the gas-phase dissociation MeOCH2CH2OMe → CH3OCH2CH2 + OCH3, parent molecule: 1,2-dimethoxyethane; PBE0-D3(BJ)//ωB97X-D3(BJ) (remark: not checked against measurements); bond cleavage energy at 0 K 3.37 eV
aqueous cleavage of the Si-N bond of Si(NH2)2-NH in the ring Si(NH2)2NH(SiH2NH) (a cluster model of silicon nitride) by F⁻, 3 extra explicit H2O, [etchant] = 1 M, associative pathway; r2SCAN-D4/SMD//B3LYP-D4 (remark: this method missed its lab check; the change with temperature is unreliable; ωB97M-V's Si-N barriers are far below those from measured etch rates); log10(k_Eyring/s⁻¹) per bond at 80 °C with 1 mol/L etchant 3.8
a-InGaZnO4 cooled at a rate of 270 × 10¹² K/s, Zn atom (bonded to 4 O; 3.61 Å from the defect) at interstitial H (charge -1; as H on metal; nearest metals Zn at 1.7 Å, In at 1.9 Å, Ga at 2.9 Å, In at 3.1 Å and Ga at 3.5 Å); r²SCAN (remark: not checked against measurements; a learned potential made the glass; usually not the lowest form at this charge; includes a lasting rearrangement of the glass; without the cell's charged background, about 0.2 eV higher per unit of positive charge; with the core hole its sign may differ); initial-state zinc 1s core-electron binding energy minus its mean value in the film without defects 0.69 eV; initial-state Zn 1s core-level binding energy shift relative to the same atom in the defect-free structure 0.05 eV
hydroxylated (0001) surface of α-Al2O3 with a bridging OH density of 15.3 nm⁻², surface O atom (bonded to 2 Al, and to Si of the adsorbate; accepting an H bond from O; 0.1 Å above the adsorbate-free surface's top heavy atom) beside the adsorbed product of the step O-H* + SiH2(NHtBu)2 → O-SiH2(NHtBu)* + tBuNH2, 0.73 nm⁻² coverage; r2SCAN ΔSCF on r2SCAN+rVV10 geometries (remark: its lab check passed, but had no case like this; the product may have lower forms); binding energy Eb of the oxygen 1s level with respect to the vacuum level of the surface without adsorbates (calibrated to one measured line) 535.17 eV; O 1s binding energy shift relative to the substrate peak 0.93 eV; initial-state part of BE(O 1s) − BE(substrate O 1s) 0.63 eV; relaxation contribution to the O 1s chemical shift with respect to the substrate peak 0.30 eV
RuO(CH2CHCHCH2)* → RuO* + CH2CHCHCH2* on Ru(0001); r2SCAN+rVV10//rev-vdW-DF2 (remark: this method puts whole depositions too far uphill); ΔE_rxn (species adsorbed separately) 0.14 eV
elementary step Ti(CH2)Cl3* + * → TiCl3* + CH2* on Si-terminated TiSi2(111) in the C54 phase; harmonic transition-state theory on RPBE//rev-vdW-DF2; log10 of the forward rate coefficient in s⁻¹ at 200 °C 10.7; log10 of the forward rate coefficient in s⁻¹ at 300 °C 11.0; log10 of the forward rate coefficient in s⁻¹ at 400 °C 11.2; log10 of the reverse rate constant in s⁻¹ at 300 °C, per site at unit coverages 9.6
bare Pt(111), Mo atom (in Cl2MoO; bonded to O and 2 Cl, and to 3 Pt of the surface) of the adsorbed product of the step MoO2Cl2 → MoOCl2* + O*, coverage 0.94 per nm²; r2SCAN on r2SCAN+rVV10 geometries (remark: the program warned about the relaxation's electronic state; the product may have lower forms); Bader charge on Mo in the ground state 2.00 e; Bader charge of Mo with the core hole (hole charge included) 1.53 e; adsorbate Bader electron gain in the core-hole state (overstates charge transfer) 1.25
Ge-doped, O-deficient polar orthorhombic Pca2_1 Hf0.5Zr0.5O2 with Ge on 6.25% of cation sites and uncompensated vacancies on 3.12% of O sites, relaxed lattice parameters and positions (zero stress), one Hf15Zr15Ge2O62 SQS, no configurational averaging; GGA-PBEsol (remark: not checked against measurements); VRH bulk modulus 180 GPa; Hill shear modulus, GH 94 GPa
TiO2 in the rutile structure with Ga on 2 of the Ti sites and 1 O site left vacant in 8 formula units, lowest-energy configuration found, (110) film epitaxially strained to SnO2, space group P1, ideal rutile axes with a ≤ b, single domain at 0 K and constant strain; r2SCAN+rVV10 with PBEsol's Born charges and ε∞ (remark: this method missed its lab check; for one orientation of the dopants; the cell is polar, so this may be a frozen ferroelectric's response; undoped rutile TiO2 comes out much too soft); minimum eigenvalue of the total (electronic + ionic) dielectric tensor 32.9; intermediate principal value of the static permittivity tensor 38.1; largest principal static dielectric constant 42.3
GaN:S (P6_3mc, N_S = 9.2×10²⁰ cm⁻³, substitutional on 2.08% of the N sublattice), regularly spaced neutral dopants, constrained to the pristine r2SCAN cell, no SO coupling; TASK on r2SCAN geometries (remark: not checked against measurements); penetration of the Fermi level into the conduction band 1.141 eV
O-site N dopant in amorphous InGaZnO (In/Ga/Zn = 3/1/2), in place of an O atom that had two Zn neighbors at 1.93 and 1.94 Å and one In neighbor at 2.05 Å; DD-PBE0 (remark: a learned potential made the glass; not checked against measurements, and a related check on crystals missed; a single hole may be bound too weakly; one site in one model); charge-state transition level (1+/0) under the CBM 1.21 eV; charge-state transition level (0/1-) under the CBM 0.61 eV; charge-state transition level (1+/0) referenced to the VBM 1.77 eV; charge-state transition level (0/1-) referenced to the VBM 2.37 eV
amorphous SiO2 surface with an OH density of 4.1 nm⁻², reaction [C2H5O]* + MoF6 → F* + [C2H5O]MoF5 at a full inhibitor layer of ethanol (bound by EtOH + OH* → C2H5O* + H2O; 3.4 per nm²), 1.45 nm² supercell, gas pressure 10 Pa; transition-state theory on HSE06-D3(BJ)//r2SCAN+rVV10 (remark: not checked against measurements; one patch of a glass that a learned potential made; the slab has a lower form; with estimated vibrations); activation energy of the reaction from the adsorbed state, from the local Arrhenius slope at 400 °C 1.02 eV; log10 of the surface reaction rate constant relative to the adsorbed state, k in s⁻¹, T = 400 °C 3.6; log10 of the reverse rate constant in s⁻¹ at 400 °C 0.0; lg of the reactive collision probability at the surface at 400 °C -9.7